The (4 4 -1) surface of RuAl in Pm-3m (unreconstructed, vicinal to (110), second lowest-energy edge termination in PBEsol at midway chemical potentials, whose least coordinated atom is Ru with 7 neighbours, with 0.5 fewer Al atoms per period than the crystal and its terraces would have) was studied in r²SCAN+rVV10 on rescaled PBEsol geometries (remark: not checked against measurements; run without spin, though a magnetic state lies lower), where its work function equals 4.84 eV.
Within LDA, antipolar orthorhombic (Pbca) ZrO2 with Al on 6.25% of the cation sites and compensating vacancies on 1.56% of the O sites (clamped to the polar phase's (001) plane at -3% biaxial strain, in its own lowest orientation, one quasi-random Zr30Al2O63 cell) (remark: not checked against measurements) is found to have a ΔE vs. polar Pca21 film of -61.1 meV per formula unit.
Within r²SCAN molecular dynamics, one impact of a neutral 14 eV Ar atom on graphite(0001) (incident at 45° from the normal, on a line that passes 1.90 Å from C at the top and 1.47 Å from C at the top, slab at 0 K, depths below the host's highest atom, negative above it) (remark: one trajectory, not a mean) is found to have an E_kin,slab(t = 46.1 fs) of 3.43 eV, an E_kin,slab(t = 58.3 fs) of 3.43 eV, an E_kin,slab(t = 70.2 fs) of 2.98 eV, an E_kin,slab(t = 82 fs) of 3.74 eV, an E_kin,slab(t = 93.7 fs) of 3.64 eV and an E_kin,slab(t = 105.5 fs) of 2.88 eV.
The reaction Si-O + NH3 → Si-NH2 + H-O of one molecule with one Si-O bond in amorphous phase of Si₂N₂O (at one 1.61 Å bond picked as typical, with the attacked Si bonded to 3 O and 1 N, and the leaving O to 2 Si at an angle of 122° to the bond) was studied in r²SCAN on r²SCAN+rVV10 geometries (remark: the same calculation in r2SCAN+rVV10 missed its lab check on reaction energies; a learned potential made the glass; other bonds change too; the attacked bond doesn't fully break), where its energy change on reaction, starting from the free gas and the gas-free glass (negative when favoured) equals 2.25 eV.
Within r²SCAN, the hcp Ru(0001) / C49 HfSi2(001) junction (listed from the bottom up, matched at 17:4 surface cells, strained by up to 1.8%, each crystal's close-packed rows turned from the last one's by 11°) (remark: an idealized interface) is found to have a Ru–HfSi₂ interlayer spacing (Ru bottom, HfSi₂ top) of 2.06 angstrom, a shortest Ru-Si distance between the lower Ru and the upper HfSi₂ of 2.31 angstrom and a shortest Ru-Hf distance between the lower Ru and the upper HfSi₂ of 2.50 angstrom.
the reaction Rh(cod)(Cp)* → Rh(cyclo[CCHCHCHCH])(cod)* + H* on Rh(111) precovered with 5.7 NH per nm² (1.57 nm² cell, cod: 1,5-cyclooctadiene) was studied in RPBE//rev-vdW-DF2 (remark: the reactant is unbound in this method, so this means little), where its forward barrier E_a,fwd, referenced to the adsorbed reactant equals 1.50 eV.
gaseous SiMe(NH2)2 (name: diamido(methyl)silicon) was studied in binary-encounter-Bethe (BEB) theory on Hartree-Fock orbitals with an ωB97M-V threshold (remark: not checked against measurements), where its maximum of the total ionization cross section σ_ion(E) for electron collisions equals 11.5 Å² and its electron energy E_max at peak ionization cross section equals 72 eV.
Within r²SCAN, vacant O site in a stack of non-crystalline SiO₂ between TaN(001) contacts with 4.0×10¹⁴ more O atoms per cm² (8.0 Å from the electrode's outer plane at interface 2, in the amorphous SiO2, at a site bonded to 2 Si, 8.0×10¹³ per cm²) (remark: one site in one model; unstable Bader basins) is found to have an electrons donated by the defect to the electrode (Bader) of 0.01.
Within HSE06, a near-interface Si dangling bond with three C neighbours at nitrided SiO₂ on the (0001) and (000-1) faces of 4H-SiC (0.7 Å into the 4H-SiC from interface 1, the Si face, (0001), of 4H-SiC against nitrided SiO2, total charge 0, reaction: Si• + H2 → Si-H + H) (remark: one path at one site in one model; the end is hardly a minimum; this method missed its lab check) is found to have a backward barrier of 0.01 eV and a ΔE = E_final − E_initial of 0.59 eV.
Within TASK on r²SCAN geometries, heavily doped Si (Fd-3m) with Te substituting for 1.85% of the host atoms (9.2×10²⁰ cm⁻³) (periodic array of neutral dopants, at the undoped r2SCAN lattice, no spin-orbit coupling) (remark: not checked against measurements) is found to have an unfolded spectral weight at the Fermi level of 66 %, a Te character of the band at the Fermi surface of 14 % and a replaced-atom character of the undoped band at the Fermi surface of 1.9 %.
Pca2₁ ZrO₂ ((111) film at +2% biaxial strain, lowest unconstrained path found for polarization reversal in 32 formula units) was studied in HSE06 on r²SCAN+rVV10 geometries (remark: not checked against measurements), where its energy barrier for polarization reversal equals 24.2 meV per formula unit.
the reaction NH* → H* + N* on Mo(110) precovered with 7.1 NH per nm² (1.12 nm² cell) was studied in harmonic transition-state theory on rev-vdW-DF2 (remark: this method missed its lab check on clean surfaces' barriers; the layer rearranges into a higher form than its reference, and a lower one may exist; the layer has a lower arrangement that the search missed; the search may have missed a lower arrangement of the layer), where its base-10 logarithm of the forward reaction rate constant in s⁻¹ at 200 °C equals 2.0, its base-10 logarithm of the forward reaction rate constant in s⁻¹ at 300 °C equals 4.0 and its base-10 logarithm of the forward reaction rate constant in s⁻¹ at 400 °C equals 5.4.
Within G0W0 from r²SCAN + r²SCAN relaxation energies, interstitial F in α-Ga2O3 in R-3c (remark: a lower state may be missing; a charge may not be stable; the host's gap may be too narrow; the carriers probably lie mostly on the host's atoms; the guest may have taken a host atom's site; not converged with the cell's size; not checked against measurements) is found to have a trap level E_t − E_v (3+/2+) of 1.22 eV and a trap level E_t − E_v (2+/1+) of 0.63 eV.
the dissociation of adsorbed Ti(CH₃)Cl₂ into adsorbed TiCl₂ and CH₃ on Si-terminated C49 TiSi₂(021) (lattice parameters a < c < b) was studied in rev-vdW-DF2 (remark: this method missed its lab check; the surface itself rearranges), where its forward barrier E_a,fwd, referenced to the adsorbed reactant equals 0.25 eV.
Within r²SCAN-D4//ωB97X-D3(BJ), gaseous Zr(NEtMe)2 (name: bis(ethylmethylamido)zirconium) (remark: not checked against measurements) is found to have a vertical electron detachment energy of the anion of 0.31 eV.
Within rev-vdW-DF2, SiFI3 adsorbed on Ru/Si-terminated CsCl-type RuSi(110) (remark: this method missed its lab check; some starts fell apart, so it may be short-lived) is found to have a chemisorption or physisorption energy (negative if bound) of -1.13 eV and a ΔE_f [HF(g)/SiH₄(g)/HI(g)/H₂(g) reference] of -4.29 eV.